Calculated properties

Ac3Mg2O9V (P-3m1, No. 164) by DFT-r2SCAN -> mean electron mass 2.40 electron masses
Bi3B5O12 (Pnma) by r²SCAN+rVV10 -> mean electron mass 1.20 electron masses
BrCGd2N3 (Cmmm, No. 65) by DFT-r2SCAN -> mean electron mass 0.91 electron masses
MoNbO6Sr2 (P21/c, No. 14) by r²SCAN+U -> mean electron mass 0.81 electron masses